Simulation summary

| Formula | System | Method | Remark | Result |
|---|---|---|---|---|
| amorphous SiO2 surface with OH at an areal density of 4.1 nm⁻² | surface O atom (bonded to Si, and to Al of the adsorbate; 0.3 Å below the adsorbate-free surface's top heavy atom) beside the adsorbed product of the step O-H* + AlCl3 → O-AlCl2* + HCl, surface coverage 0.69 nm⁻² | r2SCAN ΔSCF on r2SCAN+rVV10 geometries | its lab check passed, but had no case like this; one small patch, and a learned potential made the glass; the surface is metastable, as it has a lower form; the product may have lower forms | oxygen 1s ionisation energy referred to the adsorbate-free surface's vacuum level after calibration against a single measured line 537.12 eV; O 1s binding energy shift relative to the substrate peak -1.08 eV; initial-state component of the O 1s binding energy shift with respect to the substrate line -1.14 eV; core-hole screening contribution to the O 1s BE shift relative to the substrate signal 0.06 eV |
| (2×2)-O_hcp/Ru(0001) at θ_O = 0.25 | O atom (bonded to C, and to Ru of the surface) of intact adsorbed CO2, surface coverage 0.99 nm⁻² | PBEsol ΔSCF on r2SCAN+rVV10 geometries | - | oxygen 1s electron binding energy below the Fermi level after calibration against a single experimental peak 534.16 eV |
| amorphous HfO2 surface with OH at an areal density of 6.7 nm⁻² | surface O atom (bonded to H and 2 Hf; 1.3 Å below the surface's top heavy atom; one of 5 alike) | r2SCAN ΔSCF on r2SCAN+rVV10 geometries | its lab check passed, but had no case like this; one small patch, and a learned potential made the glass | binding energy Eb of the oxygen 1s level with respect to the vacuum level on a scale anchored to one measured peak 536.52 eV; O 1s binding energy shift relative to the substrate peak 2.17 eV; initial-state component of the O 1s binding energy shift with respect to the substrate line 0.99 eV; core-hole screening contribution to the O 1s BE shift relative to the substrate signal 1.18 eV |
| p(2×2)-O/Ir(111) (0.25 ML, fcc hollow) | surface O atom (bonded to Ir, and to C and Al of the adsorbate; 0.9 Å above the adsorbate-free surface's top heavy atom) beside reacted AlHMe2 (split into CH3Al (on Ir and O), H (on Ir) and CH3 (on O)), surface coverage 0.98 nm⁻² | r2SCAN ΔSCF on r2SCAN+rVV10 geometries | its lab check passed, but had no case like this; other products may be lower | oxygen 1s electron binding energy below the Fermi level after calibration against a single experimental peak 531.13 eV |